r2SCAN predicts that NiSn (space group P6<sub>3</sub>/mmc) has a density of electronic states g(E) within roughly 0.2 eV on either side of the Fermi level of 0.501 states/eV per atom, an average band velocity magnitude at E<sub>F</sub> of 7.239 10⁵ m/s, an isotropically averaged Drude plasma energy of 7.139 eV, a basal-plane Drude plasma energy ħω_p of 7.853 eV, a Drude plasma energy ħω_p along the c axis of 5.436 eV and a (ρλ)_avg over directions of 8.448 10⁻¹⁶ Ω m².

r2SCAN gives CaLaNiCu (space group Amm2) (-4.5% uniaxial strain along [001], other dimensions held) a density of electronic states g(E) within roughly 0.2 eV on either side of the Fermi level of 0.704 states/eV per atom, an average band velocity magnitude at E<sub>F</sub> of 3.659 10⁵ m/s, a strain energy per atom of 9.253 meV per atom and a tension-positive uniaxial stress of -3.096 GPa.

SOGGA predicts that Ta<sub>2</sub>W<sub>4</sub>Ru (space group R-3m) has a density of electronic states g(E) within roughly 0.2 eV on either side of the Fermi level of 0.594 states/eV per atom.

MS1 predicts that LaFe<sub>2</sub>C<sub>2</sub> (space group I4/mmm) (+4.5% biaxial strain in the (001) plane) has a density of electronic states g(E) within roughly 0.2 eV on either side of the Fermi level of 0.453 states/eV per atom, a strain energy per atom of 35.99 meV per atom and an avg. in-plane stress (+ = tension) of 12.10 GPa.

mBEEF predicts that SbTeO (space group I4/mmm) has a density of electronic states g(E) within roughly 0.2 eV on either side of the Fermi level of 0.146 states/eV per atom.

r2SCAN+SOC predicts that Ta3Zr3CN2 (space group P3m1) has a density of electronic states g(E) within roughly 0.2 eV on either side of the Fermi level of 0.490 states/eV per atom.

HSE06 predicts that copper (+2% uniaxial strain along [001], other dimensions held) has a density of electronic states g(E) within roughly 0.2 eV on either side of the Fermi level of 0.226 states/eV per atom and an average band velocity magnitude at E<sub>F</sub> of 14.47 10⁵ m/s.

optB88-vdW gives InAl<sub>3</sub>BSb<sub>5</sub> (space group R3m) a density of electronic states g(E) within roughly 0.2 eV on either side of the Fermi level of 0.046 states/eV per atom.

optPBE-vdW gives ordered Sn<sub>0.5</sub>Ge<sub>0.5</sub> (space group P-6m2) (-3% uniaxial strain along [0001], other dimensions held) a density of electronic states g(E) within roughly 0.2 eV on either side of the Fermi level of 0.061 states/eV per atom, a strain energy per atom of 9.621 meV per atom and a tension-positive uniaxial stress of -3.382 GPa.

PBEsol predicts that Mo6Sn2O (space group P-3m1) has a density of electronic states g(E) within roughly 0.2 eV on either side of the Fermi level of 0.663 states/eV per atom, a shear modulus (VRH average) of 56.05 GPa, a Young's modulus E in the Hill approximation of 155.5 GPa, an elastic tensor component C<sub>11</sub> of 320.3 GPa, an elastic tensor component C<sub>12</sub> of 205.1 GPa and an elastic tensor component C<sub>13</sub> of 173.2 GPa.

HISS gives HfTi<sub>2</sub>N<sub>2</sub> (space group Immm) (at 5 GPa) a density of electronic states g(E) within roughly 0.2 eV on either side of the Fermi level of 0.267 states/eV per atom.

mBEEF gives TaTiGe<sub>2</sub>Si<sub>2</sub> (space group Amm2) a density of electronic states g(E) within roughly 0.2 eV on either side of the Fermi level of 0.485 states/eV per atom.

rVV10 gives ZrPtSSe<sub>3</sub> (space group P3m1) (+1.5% biaxial strain in the (0001) plane) a density of electronic states g(E) within roughly 0.2 eV on either side of the Fermi level of 0.137 states/eV per atom, a strain energy per atom of 4.685 meV per atom and an avg. in-plane stress (+ = tension) of 2.095 GPa.

TPSS predicts that TaNbTi<sub>2</sub>C<sub>2</sub> (space group P3m1) has a density of electronic states g(E) within roughly 0.2 eV on either side of the Fermi level of 0.944 states/eV per atom.

r2SCAN-L gives Ru<sub>3</sub>LiSi<sub>2</sub> (space group P4/mmm) (on the lattice of Ru3ZnSi2) a density of electronic states g(E) within roughly 0.2 eV on either side of the Fermi level of 0.727 states/eV per atom.

r2SCAN+D3(BJ)-ATM gives Y<sub>3</sub>PtZn<sub>2</sub> (space group P-3m1) (on the lattice of Sc3PtZn2) a density of electronic states g(E) within roughly 0.2 eV on either side of the Fermi level of 0.512 states/eV per atom.